Simulation summary

Q: What does r2SCAN give for NNbTa (P3m1)?
A: The cell volume per atom is 13.5 A^3/atom.

Q: What does r2SCAN give for D022 Pd3V (I4/mmm)?
A: The energy cost of the most favourable interchange of two atoms of different species is 0.51 eV.

Q: What does r2SCAN give for CaO6Sr5 (C2/m)?
A: The cell volume per atom is 16.6 A^3/atom.

Q: What does r2SCAN give for LiIn2I3 (Pnma)?
A: The ρ_calc is 4.51 g cm⁻³, the energy relative to the most stable decomposition products is 32 meV/atom and the cohesive energy is 2.48 eV per atom.

Task: estimate the r2SCAN result for Y4ZrN5 (I4/m).
Answer: cell volume per atom 14.0 A^3/atom

Task: estimate the r2SCAN result for the GeTi2 (10-11) surface (P-62m).
Answer: surface energy σ 2.15 J m⁻²

Task: estimate the r2SCAN result for the Lu16O16Se7Te (40-1) surface (C2/m).
Answer: VBM depth below vacuum 4.81 eV

Q: What does r2SCAN give for AlBaHSi (P3m1)?
A: The cell volume per atom is 21.2 A^3/atom.

Task: estimate the r2SCAN result for OsV2W (Fm-3m).
Answer: bulk modulus B0 291 GPa

Task: estimate the HSEsol result for Br24Cl12Cs12GaPb11 (Cm).
Answer: calculated energy band gap 1.13 eV

Q: What does r2SCAN give for the ordered Sc1.5Ga0.5N (10-10) surface (P63/mmc)?
A: The r2SCAN E_ads(H2, molecular) is -0.17 eV.

Task: estimate the r2SCAN result for the IrRu3 (10-11) surface (P63/mmc).
Answer: work function 4.61 eV

Task: estimate the r2SCAN result for Ag2HgSSe3Si (P1).
Answer: bulk modulus B0 43 GPa

Q: What does r2SCAN+rVV10 give for the neutral tellurium vacancy in La10Sb3Te3 (P-62m)?
A: The change in total cell magnetization due to one vacancy is 0.00 μ_B.

Q: What does r2SCAN+rVV10 give for In24CrAs7Te24 (Cm)?
A: The ρ_calc is 5.72 g cm⁻³, the energy relative to the most stable decomposition products is 73 meV/atom, the cohesive energy is 3.00 eV per atom and the density of states at the Fermi level is 0.00 per eV per atom.

Q: What does r2SCAN give for Cr5Se4Te4 (C2/m)?
A: The equilibrium crystal shape (ECS) elongation is 1.25, the flatness of the equilibrium crystal habit is 1.13, the fractional area of the dominant set of symmetry-equivalent faces on the Wulff polyhedron is 57 %, the Wulff-shape surface energy Σγ_hkl A_hkl/ΣA_hkl is 0.43 J m⁻², the formation energy at a particle size of 5 nm is -0.521 eV per atom and the Wulff shape sphericity Ψ is 0.85.